Calculated properties

GGA-PBEsol gives Al$_{2}$NiRh [P4/mmm] (-3.6% biaxial strain in the (001) plane) a density of electronic states g(E) within roughly 0.2 eV on either side of the Fermi level of 0.343 states/eV per atom, an average v$_{F}$ of 5.663 10⁵ m/s, a strain energy E$_{s}$ of 18.60 meV per atom and a half-trace of the in-plane stress tensor (compression negative) of -6.359 GPa. GGA-PBE predicts that theta-Al2O3 [C2/m] has a hole conductivity effective mass (directional harmonic mean) of 4.273 mₑ. GW (G0W0 from PBE) gives ScSb3Se2Te4 [Pm] a calculated E$_{g}$ (direct) of 0.898 eV. MS2 gives a sheet of HfS$_{2}$ a VBM depth below vacuum of 6.63 eV. EAM (force field) predicts that AlAgCoTi [P4mm] (-2.4% biaxial strain in the (001) plane) (remark: doubtful: it relaxed to a cell whose proportions differ from the given one's by over 8%) has a lowest optical phonon frequency at Γ (imaginary shown as negative) of 86.15 cm^-1. GFN1-xTB (tight binding) gives SbB$_{5}$N$_{6}$ [R32] a density of electronic states g(E) within roughly 0.4 eV on either side of the Fermi level of 0.399 states/eV per atom. GGA-PBE predicts that Sn$_{2}$NiPt [P$\bar{3}$m1] has a calculated E$_{gap}$ of 0.00 eV. DFT-LDA predicts that Sn$_{2}$TiSe$_{6}$ [R$\bar{3}$] has a ΔH$_{f}$ of -0.54 eV/atom. PBE+U gives Fe$_{4}$Gd$_{3}$Ge$_{4}$ [Immm] a ΔH$_{f}$ of -0.44 eV/atom. EAM (force field) gives MoCoNi2 [F-43m] an atomic volume of 12.5 A^3/atom. DFT-LDA predicts that CrMoS$_{4}$ [P$\bar{6}$m2] (+1.2% biaxial strain in the (0001) plane) has a strain energy E$_{s}$ of 4.156 meV per atom and a half-trace of the in-plane stress tensor (compression negative) of 3.409 GPa. HSE gives Cd$_{2}$PI [P3m1] (+1% uniaxial strain along [11-20]) a calculated E$_{g}$ (direct) of 0.717 eV. GGA-PBE gives Zn$_{3}$PdCo [P4/mmm] a calculated gap between occupied and unoccupied bands at the sampled k-points (may overestimate the band gap, reported as 0 below 0.1 eV) of 0.00 eV. GGA-PBEsol predicts that ordered Cd$_{0.25}$Zn$_{0.75}$S$_{0.75}$Te$_{0.125}$Se$_{0.125}$ [Pm] (+2% biaxial strain in the (100) plane) has a hole conductivity effective mass (directional harmonic mean) of 0.291 mₑ, a strain energy E$_{s}$ of 5.922 meV per atom and a half-trace of the in-plane stress tensor (compression negative) of 2.268 GPa. GGA-PBE predicts that famatinite-type Cu$_{3}$AsSe$_{4}$ (+1.5% biaxial strain in the (100) plane, other dimensions held) has a density of electronic states g(E) within roughly 0.2 eV on either side of the Fermi level of 0.433 states/eV per atom, a strain energy E$_{s}$ of 3.864 meV per atom and a half-trace of the in-plane stress tensor (compression negative) of 1.849 GPa. rev-vdW-DF2 predicts that ordered Sn$_{0.5}$Ge$_{2.5}$C [P3m1] has an atomic volume of 17.6 A^3/atom.